Calculated properties

Within r²SCAN, aluminum substituting for silicon in sinoite (disilicon dinitride oxide) is found to have a trap level Et − Ev (0/−1) of 0.36 eV.

B on Al's site in CaAlO(BO3) [Ccc2] was studied in r2SCAN with HSE06 band edges, where its no. of unpaired electrons for defect charge +1 equals 1 and its no. of unpaired electrons for defect charge 0 equals 0.00.

Within r²SCAN, the (211) surface of W7Mo [Im-3m] (ending in 4 W over W3Mo) is found to have a work function of 4.3 eV.

O vacancy in Pb2SmAl3O8 [Pn-3m] (site 8e at 0.14 0.14 0.14) was studied in r2SCAN with HSE06 band edges (remark: The perfect crystal gains by a distortion that a defect or a carrier set off in another calculation, so it is probably unstable at 0 K, and these numbers are for the undistorted form), where its PL FWHM (300 K, electron capture, initial charge +2) equals 0.59 eV.

Within r2SCAN+rVV10, WS2 [P63/mmc] is found to have an E_exfol of 22.6 meV/Å^2, an energy of exfoliation of 65 meV/atom, a monolayer IP of 5.96 eV and a 1L electron affinity of 3.99 eV.

A (001)-oriented surface of InPS₄ [I4̄] (terminated by half a plane of In over 2 S, from the bulk band edges) was studied in HSE, where its ionization potential (IP) equals 7.3 eV.

Within r²SCAN, diffusion of interstitial beryllium in β-gallium(III) oxide (doubly positive) (remark: this method missed its lab check) is found to have a ΔEm ([0 1 0] direction) of 0.85 eV.

A (111)-oriented surface of pyrochlore iridate Y₂Ir₂O₇ (terminated by 3 O over YIr₃ and, on the other side, terminated by 3 O over O) was studied in r²SCAN, where its averaged surface energy E_surf equals 1.45 J m⁻² and its isotropic part of the mean tensile surface stress equals 2.1 N/m.

Within r2SCAN with HSE06 band edges, lanthanum substituting for calcium in calcium tantalum oxide (Ca₄Ta₂O₉) [P2₁/c] (reduced coordinates (0.29, 0.5, 0.77), position 4e) (remark: further charges may be stable) is found to have a no. of unpaired electrons for defect charge +1 of 0.00 and a no. of unpaired electrons for defect charge 0 of 1.

Within r²SCAN, a (101̄0)-oriented surface of gadolinium scandate (GdScO₃) [P6₃/mmc] (terminated by ScO₂ over Gd₂O₂, from the bulk band edges) is found to have a CBM depth below vacuum of 2.1 eV.

Within r2SCAN+U, a (102̄)-oriented surface of sodium iron oxide (Na₄Fe₂O₅) [P2₁/c] (terminated by O over Na₂FeO, from the bulk band edges) is found to have an ionization potential (IP) of 4.5 eV.

Tungsten substituting for niobium in potassium lithium niobium oxide (KLi₄NbO₅) [P1̄] was studied in r2SCAN with HSE06 band edges, where its no. of unpaired electrons for defect charge +1 equals 0.00, its no. of unpaired electrons for defect charge 0 equals 1 and its no. of unpaired electrons for defect charge -1 equals 2.

The dilute limit of La doping in CrB-type YGe [Cmcm] was studied in r²SCAN (remark: it replaces Y), where its solution energy at the solubility limit equals 0.31 eV and its volume change equals 9.1 Å³ per solute atom.

The barium-nitrogen pair (Ba_Hf–N_O) in baddeleyite-type hafnia was studied in r²SCAN (remark: the host may rearrange around Ba_Hf–N_O(+3); the host may rearrange around Ba_Hf(0); the host may rearrange around N_O(+3)), where its binding energy for Ba_Hf⁰ + N_O⁺³ ⇌ (Ba_Hf-N_O)⁺³ (positive means attraction) equals 3.27 eV.

Within r2SCAN with HSE06 band edges, a barium vacancy in beta-BaCu₄S₃ (growth conditions giving the lowest defect formation energy) (remark: The perfect crystal gains by a distortion that a defect or a carrier set off in another calculation, so it is probably unstable at 0 K, and these numbers are for the undistorted form) is found to have a defect formation energy of the 0 charge state for EF at the valence band edge of 1.18 eV, a defect formation energy of the -1 charge state for EF at the valence band edge of 1.19 eV and a defect formation energy of the -2 charge state for EF at the valence band edge of 1.25 eV.

Holmium substituting for aluminum in ordered AlSb₀.₂₅As₀.₇₅ [P4̄3m] (growth conditions giving the lowest defect formation energy) was studied in r2SCAN+rVV10 with HSE06 band edges, where its defect formation enthalpy with the Fermi energy at midgap equals 2.04 eV.